Calculated properties

Formula, Space group, System, Method, Remark, Result
CH3OH adsorbed on Si-terminated tetragonal WSi2(112), -, -, optB88-vdW//rev-vdW-DF2, the same calculation in rev-vdW-DF2 missed its lab check, Ead (negative = bound) -0.72 eV; formation energy w.r.t. CH₄(g) + H₂O(g) + H₂(g) 0.43 eV
Rh6Sn5B2, P-62m, r2SCAN structure, r²SCAN + Boltzmann transport with a constant mean free path, "this method missed its lab check; the bands' parts of the mean Hall coefficient nearly cancel, so unequal scattering could change even its sign", nH(295 K) from the magnitude of the mean Hall coefficient 4.53 ×10²² cm⁻³; ratio of Hall mobility to mean free path (in nm) at 295 K 0.589 cm2/V·s
amorphous HfO2, -, "one N2 molecule, at one cell's bottleneck, in a ring of 5 Hf and 5 O atoms, centred 1.69 Å from the nearest atom of the undisturbed glass, closest contact N to O 2.11 Å", r²SCAN+rVV10, "not checked against measurements; a learned potential made the glass; bonds of the glass change; for the intact gas, which may also react with the glass; a lower path may be missing", "permeation energy barrier ΔE_perm (top of the easiest pathway through the glass, with the free gas as zero) 4.73 eV; energy barrier for diffusion along the easiest path through the glass (highest point minus lowest-energy site) 2.87 eV; ZPVE contribution to the permeation energy barrier 0.08 eV"
the reaction cyclo[C(CHCH3)CHCHCHCH]* → cyclo[C(CHCH2)CHCHCHCH]* + H* on Ir(111), -, -, r²SCAN+rVV10//rev-vdW-DF2, not checked against measurements, reaction energy with each species adsorbed separately -0.17 eV
interstitial H near the interface of SiO2 on the polar faces of 4H-SiC, -, "1.6 Å into the amorphous SiO2 from interface 1, the Si face, (0001), of 4H-SiC against SiO2, bonded to 1 O at charge +1, bonded to 1 Si at charge -1, Fermi level at the VBM of 4H-SiC, against H2 molecules", r²SCAN, one site in one model; its depth differs with its charge; not checked against measurements, E^f (q = -1) 3.60 eV
gas-phase reaction Al(N(CH3)2)2Cp → AlCp + CH3N(CH3)N(CH3)CH3, -, -, r²SCAN+rVV10//PBE0-D3(BJ), not checked against measurements, ΔH_rxn at 298 K 278.4 kJ mol⁻¹
gaseous MoO(CH2SiH2CH2SiH2Cl)Cl3, -, -, ωB97X-D3(BJ), -, permanent electric dipole moment (μ) 1.92 D
bare RuAl(110), -, "F atom (bonded to Al of the surface) of reacted SF4 (split into FS (on Ru), F (on Al) and 2 × F (on Al and Ru)), coverage 1.00 per nm²", r²SCAN ΔSCF on r²SCAN+rVV10 geometries, not checked against measurements; other products may be lower, "chemical shift ΔEb of the F 1s photoelectron line against its mean position for the different S-bonded F atoms in SF₄ vapour, on adding the substrate's work function before adsorption -5.18 eV; initial-state part of the F 1s shift (relative to F bonded to S in gaseous SF4, the mean over its unlike such atoms, after adding the adsorbate-free surface's work function) -1.78 eV; final-state (screening) part of the F 1s shift (relative to F bonded to S in gaseous SF4, the mean over its unlike such atoms, after adding the adsorbate-free surface's work function) -3.40 eV"
amorphous InGaZnO4, -, "O atom (bonded to 1 In, 1 Ga and 1 Zn; to 1 In, 2 Ga and 1 Zn without the defect; 2.78 Å from the defect) at an O vacancy holding one H (charge -1; as H on metal; the missing O was bonded to 3 In and 1 Ga; nearest metals In at 2.1 Å, In at 2.3 Å, Ga at 2.4 Å, In at 2.6 Å and Ga at 3.7 Å)", HSE06 on r²SCAN geometries, "such values missed their lab check; a learned potential made the glass; metals trap two of the electrons, and in HSE06 such forms are almost never as stable as charge +1", ¹⁷O quadrupole coupling constant (C_Q) 4.56 MHz
polar orthorhombic (Pca21) HfO2 with C on 6.25% of the cation sites, -, "stress-free, one quasi-random Hf30C2O64 cell", PBEsol, -, "⟨ε^S⟩, static relative permittivity 21.0; low-frequency dielectric constant along [100], the long axis, at constant strain 19.1; εb at fixed strain (static) 21.6; polar-axis (c) static dielectric constant, strain-clamped 22.3"
"H-covered Ru(0001) (θ = 1 ML, fcc sites)", -, "O atom (bonded to O, and to 2 Ru of the surface) of intact adsorbed O2, surface concentration Γ = 0.99 nm⁻²", r²SCAN ΔSCF on r²SCAN+rVV10 geometries, "at best metastable, as a reacted form is lower; a bond of the surface opens", "EB(O 1s) (EF = 0, calibrated to one experimental line) 531.26 eV"
"hexagonal wurtzite AlN containing lanthanum on 16.7% of cation sites, arranged as whole columns along [0001]", -, "Al₄₀La₈N₄₈ supercell, cell relaxed to zero stress, no domain walls", HSE06, not checked against measurements, C11 292 GPa; C12 131 GPa; C13 96 GPa; C33 363 GPa; C44 84 GPa